a lone Mo ad-atom on W(211) was studied in PBEsol, where its shortest adatom–W bond length at the global-minimum site equals 2.42 Å, its adatom z coordinate at its ground-state site, with the clean surface's topmost atom at z = 0 equals 1.11 Å, its Bader charge in the ground-state adsorption site equals -0.10 e and its absolute value of the Hirshfeld-projected spin moment on the adatom, most stable site equals 0.00 μ_B.